Simulation summary

NbRh in P4/mmm, tetragonal; r2SCAN+rVV10; density of states within about 0.4 eV of the Fermi level: 0.834 states/eV per atom
2H-YCuO2 in P63/mmc, (11-20) surface, 8.8 Å film; HISS; calculated band gap: 3.84 eV; vs measured: bulk YCuO2 (phase not stated): optical gap 3.5 eV
(001) ScPtAl surface in Pnma, orthorhombic, thickness t = 3.8 Å; DFT (r2SCAN); work function: 3.14 eV
Au$_{2}$Cu$_{2}$Sn in P4/mbm, tetragonal, Sb substitutional on Sn, on 1 of 6 sublattice sites; DFT (r2SCAN); lattice constant a: 6.909 Å; lattice constant c: 3.451 Å; mean distance from the doped site to its 4 nearest neighbours: 2.676 Å; change in volume per atom: 0.347 %
LaYCu$_{2}$O$_{2}$Te$_{2}$ in P4mm, tetragonal, neutral O vacancy, 32-site supercell, all Δμ = 0 relative to the elemental phases; DFT (PBEsol); formation energy: 6.23 eV
(100) SrFe$_{2}$NAs surface in Cmcm, orthorhombic, thickness t = 3.9 Å; DFT (PBEsol); mean distance to the nearest neighbour: 1.996 Å; distance between the film's outermost nuclei: 2.481 Å; shortest distance between two atoms: 1.676 Å
In$_{3}$Al$_{3}$As$_{2}$Sb$_{4}$ in Cm, monoclinic; hybrid DFT (HSE06); calculated widest gap near the Fermi level: 0.465 eV; calculated gap between filled and empty levels: 0.465 eV
Ta$_{2}$MoN$_{3}$ in Pmc2$_{1}$, orthorhombic, neutral N vacancy (next to 5 Ta), 24-atom supercell; DFT (PBEsol); density of states within about 0.4 eV of the Fermi level: 0.500 states/eV per atom
(100) ScInCrF$_{6}$ surface in C2, monoclinic, thickness t = 5.8 Å; hybrid DFT (HSE06); electron affinity: 1.47 eV
CoCu$_{2}$Al, thin (11$\bar{2}$0)-oriented layer, t ≈ 8 Å, outermost Al atoms replaced with Ti; DFT (PBEsol); work function: 3.80 eV
(100) Ba$_{2}$SnBi$_{2}$ surface in P4/mbm, tetragonal, thickness t = 16.8 Å; MGGAC; density of states within about 0.2 eV of the Fermi level: 0.344 states/eV per atom
stannite Cu$_{2}$ZnGeSe$_{4}$ in I$\bar{4}$2m, tetragonal, Al substitutional on Cu, on 1 of 10 sublattice sites; DFT (r2SCAN); lattice constant a: 5.633 Å; lattice constant c: 11.23 Å; mean distance from the doped site to its 4 nearest neighbours: 2.411 Å; change in volume per atom: 2.375 %